| formula | symmetry | system | functional | remark | result | expt. |
|---|---|---|---|---|---|---|
| MgCd2S3 | P63mc | - | LDA | - | volume 23.8 Å³/atom | - |
| CrFeBSb | Pmn21 | - | PBE+D2 | - | theoretical band gap 0.00 eV | - |
| Ge3Si2 | R3m | - | HSEsol | - | theoretical band gap 0.98 eV | Si0.4Ge0.6 (alloy, amorphous): optical gap 1.41 eV (film, hydrogenated alloy) |
| Li8VO6 | R-3 | (0001) in-plane biaxial strain of +0.75% | PBEsol | - | strain normal to the (0001) plane -0.479 % | - |
| Sn3Si2 | Cm | -3% biaxial strain parallel to (001), zero out-of-plane strain | LAK | - | theoretical band gap 0.53 eV | - |
| TiSi | Fm-3m | - | PBE | - | volume 16.5 Å³/atom | - |
| Bi2TeSe | P3m1 | -1.5% [1-100] uniaxial strain | PBE+D3(BJ) | - | mean transverse strain 0.501 % | - |
| Sn3SiS8 | P-3m1 | - | HSE06 | - | theoretical band gap 1.78 eV | - |
| V11CrB8 | P2/m | - | PBE | - | lattice constant a 5.708 Å; lattice constant b 3.011 Å; lattice constant c 11.42 Å; β of the conventional cell 90.00 ° | - |
| IrPtSi2 | P21/m | (001) in-plane biaxial strain of -1.2% | PBE | - | volume 14.7 Å³/atom | - |
| HfTiO4 | P-4m2 | P = 9 GPa | LDA | doubtful | hole mass (harmonic mean over directions) 1.355 m_e | - |
| GeSi2N4 | P21/m | +2.4% [001] uniaxial strain | PET-OMAD-S (machine-learned potential) | - | volume 11.2 Å³/atom | - |